DFT results

Zn diffusion along the Σ13 (31-40)[0001] symmetric tilt grain boundary in hcp Ru was studied in PBEsol (remark: the same calculation in r2SCAN missed its lab check), where its energy of Zn in the substitutional position above its ground-state configuration there equals 0.00 eV, its energy difference between the substitutional Zn–vacancy pair on Ru sites and the most stable state of Zn there equals 1.27 eV and its energy of the Zn interstitial/interstitialcy relative to the lowest-energy Zn configuration there equals 1.85 eV.